Computed values

revPBE predicts that Cd5MgSe5Te (space group #8) has a calculated widest gap near the Fermi level of 0.804 eV and a calculated gap between filled and empty levels of 0.804 eV. GGA-PBE predicts that Al2CS (space group #160) has a calculated widest gap near the Fermi level of 0.920 eV and a calculated gap between filled and empty levels of 0.920 eV.